methylated amorphous SiO2 (a model of SiOCH), with 2.8 Si-CH3 and 1.4 OH per nm², reaction O-H* + PH2(tBu) → O-PH(tBu)* + H2 (PH2(tBu) = (tert-butyl)phosphine), 1.45 nm² cell, gas at 10 Pa; transition-state theory on HSE06-D3(BJ)//r2SCAN+rVV10 (remark: r2SCAN+rVV10 missed its lab check on sticking probabilities; one patch of a glass that a learned potential made; the slab may have a lower form; with estimated vibrations); Arrhenius activation energy referenced to the adsorbed state at 250 °C: 2.92 eV; log10 of the rate constant from the adsorbed state in s⁻¹ at 250 °C: -16.9; log10(k_rev/s⁻¹) at 250 °C: -10.7; base-10 logarithm of the reactive sticking coefficient, 250 °C: -27.3
SiGe (F-43m) with Pb replacing 3.12% of the Ge atoms (7.3×10²⁰ cm⁻³), non-SOC calculation, ordered alloy host at its undoped r2SCAN lattice constants, periodic neutral impurity array; TASK on r2SCAN geometries (remark: the same calculation in HSE06 missed its lab check); theoretical change in the gap between the host-like VBM and CBM on doping: -0.056 eV
Ir(111) under a methylated silica monolayer that faces it with 4 methyl groups per Si8O12 cell, mimicking a low-k dielectric surface; RPBE+D4 (remark: not checked against measurements; an idealized interface); interfacial work of adhesion: 0.251 J m-2
V_Sc at the Al/Sc-terminated L1_2 Al3Sc(100) surface, ideal surface with the energetically preferred termination; r2SCAN (remark: not checked against measurements; uses lower magnetic states in which it wasn't relaxed); attempt frequency ν_0 from Vineyard's formula: 1200 THz; TS imaginary frequency (magnitude): 2.9 THz
melt-quenched amorphous InGaZnO4 (quench rate 270 K/ps), O atom (bonded to 2 In and 1 Ga; 2.52 Å from the defect) at an O vacancy holding one H (charge +1; as H on metal; the missing O was bonded to 2 In and 2 Ga; nearest metals Ga at 1.8 Å, In at 2.1 Å, Ga at 2.3 Å, In at 2.5 Å and In at 3.6 Å); r2SCAN (remark: such values missed their lab check; a learned potential made the glass); electric quadrupole coupling constant C_Q of the O-17 nucleus: 5.40 MHz; asymmetry parameter of the nuclear quadrupole interaction: 0.51
3C-SiC (space group F-43m), H at the C position (H_C), 1×10²⁰ cm⁻³ neutral defects, each with 1 unpaired electron and hydrogen relaxed off-center; PBEsol (partly with r2SCAN force constants) + T-matrix and Boltzmann transport (remark: the same calculation in r2SCAN missed its lab check; leaves out scattering by the defect's spin or reorientation; from a small supercell, whose images affect the defect strongly); defect contribution to the mean phonon scattering rate at 2 THz: 0.99 ns⁻¹; defect contribution to the mean phonon scattering rate at 3 THz: 7.2 ns⁻¹; defect contribution to the mean phonon scattering rate at 4 THz: 54 ns⁻¹; defect contribution to the mean phonon scattering rate at 6 THz: 210 ns⁻¹; defect contribution to the mean phonon scattering rate at 8 THz: 160 ns⁻¹; defect contribution to the mean phonon scattering rate at 12 THz: 130 ns⁻¹
isolated system of one neutral phosphorus atom and one neutral niobium atom, spin-polarized (unrestricted), lowest state found; scalar-relativistic ωB97M-V (remark: unlike r2SCAN's); twice the total spin projection (2S_z) at 1.3 Å: 2; twice the total spin projection (2S_z) at 1.4 Å: 2
clean (110) surface of RuAl, I atom (bonded to Si; one of 2 alike) of intact adsorbed SiI4, θ = 1.00 nm⁻²; PBEsol ΔSCF on r2SCAN+rVV10 geometries (remark: its lab check passed, but had no case like this; at best metastable, as a reacted form is lower; a charge-transfer final state, so the main line may lie higher); binding energy E_b of the iodine 3d5/2 level with respect to the Fermi energy after calibration to one experimental line: 619.05 eV